First-principles data

Within r2SCAN+rVV10, MoCl5 adsorbed on a full inhibitor layer of 1-octanethiol (bound by OctSH → C8H17S* + ½ H2; 5.6 per nm²), less one molecule per cell, on bare TiN(100) slab (slab cell with a surface area of 1.78 nm²) (remark: the adsorbed precursor is ionized, so this holds only at about one per cell; the reference layer relaxed to a lower form) is found to have a nearest-neighbour distance from the molecule's Cl to inhibitor H of 2.75 angstrom, a z-position of the precursor Mo relative to the top heavy atom of the undisturbed layer of 1.3 angstrom and an adsorbate net charge from Bader analysis of -0.41 e.